| compound | case | theory | remark | Ea (relative to the adsorbed state) [eV] | ΔE‡ measured from the infinitely separated reactants [eV] | reverse activation energy [eV] |
|---|---|---|---|---|---|---|
| otherwise H-terminated Si(001)-(2×1) with rebonded SB steps | reaction BH3(g) → BH2* + H* (dissociative adsorption) at the two atoms of the upper terrace's last dimer (bare Si and bare Si), 4.73 nm² cell | rev-vdW-DF2//r²SCAN+rVV10 | r2SCAN+rVV10 missed its lab check on barriers | 0.07 | -1.96 | 0.04 |